Simulation summary

MnC4N6 [Pnnm, orthorhombic]; HSE06; theoretical lowest direct bandgap: 4.91 eV
Rb<sub>2</sub>AuBi [Cmcm, No. 63]; HSE06; theoretical lowest direct bandgap: 1.34 eV; bandgap calculated with spin–orbit coupling (SOC): 1.29 eV
Ba<sub>4</sub>Mn<sub>3</sub>O<sub>10</sub> [Cmce, No. 64]; HSE06; theoretical lowest direct bandgap: 3.70 eV; bandgap calculated with spin–orbit coupling (SOC): 3.67 eV
Cu<sub>2</sub>ThO<sub>4</sub> [P4<sub>2</sub>/nnm, No. 134]; r2SCAN+U; theoretical lowest direct bandgap: 1.82 eV
SiCl4 [Pbcn]; HSE06; theoretical lowest direct bandgap: 7.10 eV
CdAlSiAs<sub>3</sub> [C222<sub>1</sub>, No. 20]; HSE06; theoretical lowest direct bandgap: 1.82 eV; crystallographic density D<sub>x</sub>: 4.61 g/cm3; signed distance to the hull of all other phases (positive above): 17 meV per atom
Rb<sub>2</sub>Li<sub>8</sub>Ca<sub>7</sub>B<sub>54</sub>F<sub>8</sub> [P4mm, No. 99]; HSE06; theoretical lowest direct bandgap: 0.44 eV
Zn<sub>2</sub>BeTe<sub>3</sub> [P3<sub>1</sub>, No. 144]; HSE06; theoretical lowest direct bandgap: 2.93 eV; bandgap calculated with spin–orbit coupling (SOC): 2.53 eV
Cs<sub>9</sub>(CN)<sub>2</sub>I<sub>7</sub> [C2/m, No. 12]; HSE06; theoretical lowest direct bandgap: 5.13 eV
Tl<sub>2</sub>W<sub>2</sub>O<sub>7</sub> [P2<sub>1</sub>/c, No. 14]; HSE06; theoretical lowest direct bandgap: 3.17 eV; bandgap calculated with spin–orbit coupling (SOC): 2.90 eV
MgCr(O<sub>2</sub>)(PO<sub>4</sub>) [C2/m, No. 12]; r2SCAN+U; theoretical lowest direct bandgap: 2.23 eV
Mn<sub>2</sub>ZnSi<sub>3</sub> [Amm2, No. 38]; HSE06; theoretical lowest direct bandgap: 2.04 eV
Zn2Sb2S5 [Pc]; r2SCAN+rVV10; theoretical lowest direct bandgap: 1.50 eV
SrCaHf2O6 [Pmn21]; HSE06; theoretical lowest direct bandgap: 6.06 eV; bandgap calculated with spin–orbit coupling (SOC): 5.96 eV
Mg<sub>2</sub>Sc<sub>2</sub>Se<sub>5</sub> [P2/m, No. 10]; r2SCAN+rVV10; theoretical lowest direct bandgap: 1.06 eV
ZnCr2ZrSe6 [Cm]; r2SCAN+rVV10; theoretical lowest direct bandgap: 1.02 eV
ScSbS<sub>3</sub> [Pnma, No. 62]; HSE06+D3; theoretical lowest direct bandgap: 2.05 eV; crystallographic density D<sub>x</sub>: 4.40 g/cm3; signed distance to the hull of all other phases (positive above): 38 meV per atom
MgZn<sub>2</sub>Be<sub>2</sub>Te<sub>5</sub> [P3m1, No. 156]; r2SCAN+rVV10; theoretical lowest direct bandgap: 2.01 eV
WSi<sub>2</sub>B<sub>2</sub> [Aea2, No. 41]; HSE06; theoretical lowest direct bandgap: 1.71 eV; bandgap calculated with spin–orbit coupling (SOC): 1.34 eV
NiTcO<sub>3</sub> [R-3, No. 148]; HSE06; theoretical lowest direct bandgap: 3.17 eV; crystallographic density D<sub>x</sub>: 6.52 g/cm3
B<sub>2</sub>O<sub>3</sub> [Cc, No. 9]; HSE06; theoretical lowest direct bandgap: 10.46 eV
BaMn<sub>2</sub>N<sub>2</sub> [C2/c, No. 15]; HSE06; theoretical lowest direct bandgap: 1.81 eV
BiFe<sub>3</sub>O<sub>6</sub> [Pna2<sub>1</sub>, No. 33]; r2SCAN+U+rVV10; theoretical lowest direct bandgap: 2.43 eV
In<sub>2</sub>SnO<sub>4</sub> [P2<sub>1</sub>/c, No. 14]; r2SCAN+rVV10; theoretical lowest direct bandgap: 0.70 eV